First-principles data

Task: estimate the r2SCAN meta-GGA result for Ga-site-doped GaAs (F-43m) with 6.9×10²⁰ Mn atoms per cm³ (3.12% of that sublattice) (ordered doping, neutral -43m-symmetry centers, lattice parameters constrained to those of the undoped r2SCAN crystal) (remark: the same calculation in HSE06 missed its lab check).
Answer: change in m$_{opt}$ with SOC relative to without SOC (undoped host, RBA, matched hole density) 23 %